When InAlPSb (space group Pmm2) is calculated with GGA-PBEsol, the softest optical mode frequency at q = 0 (negative if unstable) is 62.46 cm^-1.
When CsKSe (space group F-43m) is calculated with DFT-LDA, the cell volume per atom is 40.5 A^3/atom.
When Janus SnSSe (space group P3m1) ((0001) biaxial strain, ε = -0.75%) is calculated with DFT-LDA, the E_strained − E_unstrained is 1.203 meV per atom and the average in-plane normal stress (+ tensile, − compressive) is -1.045 GPa.
We ran GGA-PBEsol on Pb₅Si₂C₃ (space group Cm) (remark: doubtful) and found that its electronic DOS in a window of about ±0.2 eV centered on the Fermi energy is 0.352 states/eV per atom.
We ran optB88-vdW on SrCaAsI (space group Pmm2) (under biaxial strain of +1% in the (001) plane, other dimensions fixed) and found that its directionally averaged hole effective mass (harmonic mean) is 0.863 mₑ.
We ran PW91 on YLuAl₂O₆ (yttrium lutetium aluminum oxide) (space group P3̄m1) ((0001) biaxial strain, ε = +1.6%) and found that its theoretical lowest direct bandgap is 3.795 eV.
We ran r²SCAN on a sheet of VPt2Te6 and found that its theoretical band-gap energy is 0.00 eV.
We ran GGA-PBEsol on cobalt ferrite (space group Fd3̄m) ((001) biaxial strain, ε = +0.5%) and found that its cell volume per atom is 9.2 A^3/atom.